Simulation summary

PBE0, of the electrons alone, at long wavelengths gives LuBeF5 (space group Pnma) a birefringence of 0.027 and a refractive index of 1.434.
HSEsol, of the electrons alone, at long wavelengths gives ZnBeTe2 (space group I-42d) a birefringence of 0.026 and a refractive index of 2.687.
r²SCAN, of the electrons alone, at long wavelengths predicts that Hf3GeO8 (space group I-42m) has a birefringence of 0.078 and a refractive index of 2.126.
r²SCAN, of the electrons alone, at long wavelengths gives Ba9La2Ti12O36 (space group Cm) a birefringence of 0.082 and a refractive index of 2.333.
r²SCAN, of the electrons alone, at long wavelengths predicts that In4Ge4Si4AsP3 (space group Cm) has a birefringence of 0.130 and a refractive index of 3.484.